## NbIrGe [Pnma], (101) surface
r²SCAN results
work function Φ: 4.2 eV

## zirconium nitride (Zr5N2) [#15], (010) surface plane
r²SCAN results
work function Φ: 3.4 eV

## zirconium palladium antimonide (ZrPdSb) [#62], (101) surface plane
r²SCAN results
work function Φ: 3.8 eV

## NiZnAl4 intermetallic [#141], (112) surface plane, spin-restricted
r²SCAN results
work function Φ: 4.3 eV